crystal & case & theory & remark & result \\
\hline
one Ti atom filling a monovacancy 2.2 Å beneath the Ir(111) surface & - & BEEF-vdW on rescaled rev-vdW-DF2 geometries & the same calculation in rev-vdW-DF2 missed its lab check on pure metals & Ti_Ir defect formation energy with chemical potentials from solid Ti and solid Ir -3.26 eV; seg. energy (ref. like site at depth 4.4 Å, negative favors this site) -0.65 eV \\
Ga_Si defect 4.9 Å beneath the Ni/Si-terminated (111) surface of NiSi & b < a < c setting & r²SCAN+rVV10 on rescaled rev-vdW-DF2 geometries & the same calculation in rev-vdW-DF2 missed its lab check on pure metals & formation energy of substitutional Ga at the Si site relative to GaH$_3$(g) − 3/2 H$_2$(g) and Si(s) -1.32 eV \\